Task: estimate the r2SCAN+rVV10 shifted to the HSE06 gap result for C12H16BrFN2Pd (space group P-1).
Answer: absorption threshold for vertical transitions at α = 1 μm⁻¹ 4.57 eV, theoretical absorption edge offset above E_g 0.15 eV, absorption threshold for vertical transitions at α = 10 μm⁻¹ 4.76 eV, direct optical absorption coefficient α at λ = 589 nm 0.00 per μm and photovoltaic efficiency limit of a 0.5 μm film from direct optical transitions 0.0 %

Q: What does DFT (r2SCAN) give for Mn1 Ni9 Sc2 (space group P4/mmm)?
A: The optical reflectivity R at 450 nm is 58 %, the optical reflectivity R at 550 nm is 60 %, the optical reflectivity R at 633 nm is 59 % and the optical reflectivity R at 650 nm is 59 %.

Q: What does DFT (r2SCAN) give for CeIrIn5 (space group P4/mmm)?
A: The 5d-projected local density of states at the Fermi level per eV per cerium atom is 0.41, the 4f-projected local density of states at the Fermi level per eV per cerium atom is 1.23, the 5d-projected local density of states at the Fermi level per eV per iridium atom is 0.35, the 5s-projected local density of states at the Fermi level per eV per indium atom is 0.051 and the 5p-projected local density of states at the Fermi level per eV per indium atom is 0.23.

Task: estimate the DFT (r2SCAN) result for Ag3NpF8 (space group I4/mmm).
Answer: heat of formation -2.40 eV atom⁻¹

Q: What does r2SCAN+rVV10 give for Au2 La5 O2 (space group Fmmm)?
A: The bulk modulus B_0 is 73 GPa.

Q: What does r2SCAN+SOC give for VFePdPt (space group I-4m2)?
A: The magnetocrystalline anisotropy energy per unit volume is -6.38 MJ/m³, the magnetocrystalline anisotropy energy is -1.1 meV per magnetic atom and the net spin magnetization is 0.25 T.

Task: estimate the r2SCAN+SOC result for GaAl2Te3 (space group C2/m).
Answer: valence-band spin splitting 0.00 meV, linear spin-splitting coefficient for holes 0.00 eV Å, conduction band spin-splitting energy 0.00 meV and conduction band spin splitting parameter α_c 0.00 eV Å

Task: estimate the r2SCAN+rVV10 result for CuInNpSe3 (space group Cmcm).
Answer: electron effective mass m* 3.00 m_e

Task: estimate the DFT (r2SCAN) result for Ag1 Ga3 La1 (space group I4mm).
Answer: plasma frequency 4.29 eV, Fermi velocity v_F (rms) 6.87 ×10⁵ m/s, product of resistivity and mean free path 20.1 ×10⁻¹⁶ Ω m², ω_p,min 3.57 eV, Drude plasma energy (maximum over directions) 4.61 eV and ρ × λ (best axis) 17.5 ×10⁻¹⁶ Ω m²

Task: estimate the DFT (r2SCAN) result for Ca3Sn2 (space group P43212).
Answer: V_zz at the Sn nucleus 16.7 ×10²¹ V/m² and asymmetry parameter η of the Sn EFG tensor 0.19

Q: What does DFT (r2SCAN) give for MoRh2Al8 (space group Immm)?
A: The modulus of rigidity is 93.0 GPa, the tensile modulus is 231 GPa, the ν is 0.24, the ρ is 5.20 g/cm^3, the modulus of hydrostatic compression is 147 GPa and the universal anisotropic index is 0.29.

Task: estimate the DFT (r2SCAN) result for Mg23 Sb1 Y6 (space group Fm-3m).
Answer: nearest-neighbour Mg–Mg distance 2.93 Å and first-neighbor distance r(Y–Sb) 3.02 Å

Task: estimate the DFT (r2SCAN) result for Au1 Pd4 Sb1 (space group C2/m).
Answer: ρ × λ (worst axis) 18.7 ×10⁻¹⁶ Ω m²

Task: estimate the DFT (r2SCAN) result for Ga8 Y2 Zn1 (space group P4/mmm).
Answer: hyperbolic spectral bandwidth Δ(ħω) 0.00 eV and average interband dielectric loss factor ε″ over the 800–2500 nm band 62

Q: What does DFT (r2SCAN) give for Ga4 Zn1 (space group Fmmm)?
A: The interband ε_2 at 3 eV is 4.4 and the interband ε_2 at 5 eV is 1.2.

Task: estimate the DFT (r2SCAN) result for HgGaPaO5 (space group C2/c).
Answer: average atomic basin volume of mercury from Bader analysis 23.8 Å^3, average atomic basin volume of gallium from Bader analysis 9.5 Å^3, average atomic basin volume of protactinium from Bader analysis 16.0 Å^3 and average atomic basin volume of oxygen from Bader analysis 17.1 Å^3

Q: What does hybrid DFT (HSE06) give for I6 K2 O18 Pt1 (space group R-3)?
A: The theoretical E_gap is 4.06 eV.

Q: What does DFT (r2SCAN) give for Al10 Fe2 Sr1 (space group Cmcm)?
A: The plasma frequency is 1.78 eV, the Fermi velocity v_F (rms) is 2.51 ×10⁵ m/s, the product of resistivity and mean free path is 43.5 ×10⁻¹⁶ Ω m², the ω_p,min is 1.50 eV, the Drude plasma energy (maximum over directions) is 2.03 eV and the ρ × λ (best axis) is 33.7 ×10⁻¹⁶ Ω m².

Q: What does DFT (r2SCAN) give for Nb1 Sn1 Ti2 (space group Cmcm)?
A: The heat of formation is -0.36 eV atom⁻¹.

Q: What does DFT (r2SCAN) give for Co1 Ni4 Zn5 (space group P4/mmm)?
A: The volume dependence of the magnetic moment, ∂ln m/∂ln V is 0.93 and the modulus of hydrostatic compression is 163 GPa.

Task: estimate the r2SCAN+U result for KV2(P2O7)2 (space group P-1).
Answer: μ_V 1.21 μ_B

Q: What does DFT (r2SCAN) give for AcCoOsO6 (space group P312)?
A: The Weiss constant θ is 18 K.

Task: estimate the DFT (r2SCAN) result for Au2 Ba4 O1 (space group P2_1/m).
Answer: volume per atom 37.7 A^3/atom

Task: estimate the DFT (r2SCAN) result for BaAu5Ga2 (space group Immm).
Answer: Re ε_r at 633 nm wavelength -10 and Im(ε) at 633 nm 21

Q: What does hybrid DFT (HSE06) give for LaTa2N4 (space group Cmcm)?
A: The theoretical E_gap is 0.00 eV.

Task: estimate the r2SCAN+rVV10 result for Pu1 Te6 Tl3 U2 (space group C2/m).
Answer: E_hull 0.0 meV atom⁻¹, E_coh per atom 4.06 eV atom⁻¹ and ρ 8.19 g/cm^3

Q: What does hybrid DFT (HSE06) give for Mn5TiO12 (space group C2/m)?
A: The theoretical E_gap is 3.22 eV.

Q: What does DFT (r2SCAN) give for Au8Ga2Si (space group C2/m)?
A: The optical reflectivity R at 450 nm is 71 %, the optical reflectivity R at 550 nm is 72 %, the optical reflectivity R at 633 nm is 75 % and the optical reflectivity R at 650 nm is 74 %.

Task: estimate the DFT (r2SCAN) result for Sc3Ni3Ga (space group Cmcm).
Answer: nearest-neighbour Ni–Ni distance 2.33 Å, first-neighbor distance r(Ni–Ga) 2.45 Å and first-neighbor distance r(Sc–Ni) 2.60 Å

Q: What does hybrid DFT (HSE06) give for Au1 Cu1 F5 (space group P-1)?
A: The theoretical E_gap is 3.18 eV.

Task: estimate the DFT (r2SCAN) result for C1 Re2 Si2 Th2 (space group C2/m).
Answer: average QTAIM charge of Th 1.77 e, average QTAIM charge of Re -0.58 e, average QTAIM charge of Si -0.44 e and average QTAIM charge of C -1.50 e

Q: What does r2SCAN+rVV10 give for CeTh3Bi4 (space group Cmmm)?
A: The absolute local spin moment on Ce including SOC is 1.06 μ_B and the total spin moment M_spin with spin–orbit coupling (SOC) is 1.19 μB per formula unit.